With r²SCAN linear response, we obtain for CuFeS2 in I-42d (transition: Néel) a mean-field Néel temperature by linear response of 1132 K, a Curie-Weiss temperature by linear response of -1134 K, a magnon bandwidth by linear response of 150 meV and a magnon speed by linear response of 60.0 km/s.